Crystal & System & Method & Remark & Migration barrier of the pair of substitutional Si and a vacancy on Cu sites (along [-101]) [eV] & Migration barrier of the pair of substitutional Si and a vacancy on Cu sites (along [1-21]) [eV] \\
\hline
Si diffusion along the coincidence interface of Cu(111) with N-terminated TiN(111) & matched at 4:3 surface cells, rotated by 30°, TiN strained by -2.4% and -2.4% & RPBE & the same calculation in r2SCAN missed its lab check; an idealized interface & 0.66 & 0.66 \\